| Compound | Space group | Case | Method | Remark | Result |
|---|---|---|---|---|---|
| Ta₅Sb₄ | I4/m, tetragonal | - | r2SCAN meta-GGA | - | average phonon frequency of the Ta atoms 132 cm-1; average phonon frequency of the Sb atoms 151 cm-1 |
| Li4Al3Ge3O12Br | P-43n | - | HSE06 hybrid DFT | - | high-frequency dielectric constant 2.49; refractive index 1.58; optical birefringence 0.000; electronic zero-frequency reflectivity R(0) 0.050; electronic polarisability 25.7 Å³ per formula unit |
| Rb2AgBrF8 | Immm | - | r2SCAN meta-GGA | - | root-mean-square displacement of Rb along one axis at 298 K 0.152 Å; root-mean-square displacement of Ag along one axis at 298 K 0.126 Å; root-mean-square displacement of Br along one axis at 298 K 0.124 Å; root-mean-square displacement of F along one axis at 298 K 0.175 Å |
| Mg(NO₃)₂·2H₂O | P2₁/c, monoclinic | - | r²SCAN+rVV10 | - | shortest H–O distance 0.97 Å; shortest N–O distance 1.24 Å; shortest Mg–O distance 2.04 Å |
| AlGa₄Rh | I4/mcm, tetragonal | - | r2SCAN meta-GGA | - | intrinsic resistivity at 300 K 57 μΩ cm |
| BaSrMnSe3 | Cmcm | - | r²SCAN+rVV10 | has imaginary modes | most imaginary phonon frequency -30 cm-1; phonon cut-off frequency ν_max 244 cm-1; highest LO phonon frequency at Γ 243 cm-1 |
| CuZn2InSe4 | I-42m | - | r2SCAN meta-GGA | - | high-frequency dielectric constant 8.13; ionic part of the relative permittivity 2.97; refractive index 2.85; optical birefringence 0.047; electronic zero-frequency reflectivity R(0) 0.231; electronic polarisability 31.8 Å³ per formula unit |
| W₂SrO₆ | C2/m, monoclinic | - | r²SCAN+U | without LO-TO splitting | ω_max(Γ) 765 cm-1 |
| HgZn3Se4 | Pmn21 | - | r2SCAN meta-GGA | - | Zn rms vibrational amplitude per axis at 0 K 4.9 pm; Zn rms vibrational amplitude per axis at 300 K 12.0 pm; Se rms vibrational amplitude per axis at 0 K 4.3 pm; Se rms vibrational amplitude per axis at 300 K 10.5 pm; Hg rms vibrational amplitude per axis at 0 K 4.4 pm; Hg rms vibrational amplitude per axis at 300 K 15.0 pm |
| PdGd₂BaO₅ | P4/mbm, tetragonal | at T = 300 K | r2SCAN meta-GGA | - | grain-interior phonon thermal conductivity parallel to a at 100 nm grain size 2.4 W/(m K); lattice thermal conductivity κL of an individual 100 nm crystallite along the b axis 2.4 W/(m K); c-axis κph within one 100 nm crystallite 2.9 W/(m K) |
| full-Heusler SnZrNi₂ | - | - | r2SCAN meta-GGA | - | relative increase in electrical resistivity with temperature at 300 K 0.34 % per K; electrical resistivity at 77 K 12 μΩ cm; ρ_wire (8 nm, 300 K, best of three axes) 70 μΩ cm; current-weighted carrier mean free path ℓ (300 K) 2.8 nm; Drude relaxation time at 300 K 5.5 fs; κe (Wiedemann–Franz, 300 K) 13 W/(m K) |
| lanthanum pentaphosphide (LaP₅) | P2₁/m, monoclinic | - | HSE06+SOC | - | undoped Seebeck coefficient at 300 K in the density-of-states scattering model 110 uV/K; undoped Seebeck coefficient at 600 K in the density-of-states scattering model -99 uV/K; undoped Seebeck coefficient at 900 K in the density-of-states scattering model -103 uV/K |
| CsGa3(SeO3)2F6 | P63mc | at 600 K | r2SCAN meta-GGA | - | median mean free path Λ of thermal energy carriers 11 nm; median velocity of the phonons responsible for heat conduction 1.9 km s⁻¹; median relaxation time of heat-carrying phonons 7.2 ps |
| zinc hexafluorotitanate (ZnTiF₆) | R3̄, rhombohedral | valence-band holes | r²SCAN+SOC | - | Seebeck coefficient at 300 K and a carrier concentration of 1e+18 cm⁻³ 783 uV/K; Seebeck coefficient at 300 K and a carrier concentration of 1e+19 cm⁻³ 585 uV/K; Seebeck coefficient at 300 K and a carrier concentration of 1e+20 cm⁻³ 387 uV/K; Seebeck coefficient at 300 K and a carrier concentration of 1e+21 cm⁻³ 198 uV/K |
| RhAuS₂ | R3̄m, rhombohedral | at T = 600 K | r2SCAN meta-GGA | - | grain-interior phonon thermal conductivity parallel to a at 100 nm grain size 8.1 W/(m K); lattice thermal conductivity κL of an individual 100 nm crystallite along the b axis 8.1 W/(m K); c-axis κph within one 100 nm crystallite 6.4 W/(m K) |
| TiCr2AlC2 | P63/mmc | Ti 2p core level, reference: titanium, in space group 194 | r2SCAN meta-GGA | - | binding energy with respect to EF 454.14 eV; core-level binding energy shift 0.34 eV; ΔBE (initial-state contribution) -0.15 eV; core-level shift due to final-state effects 0.48 eV |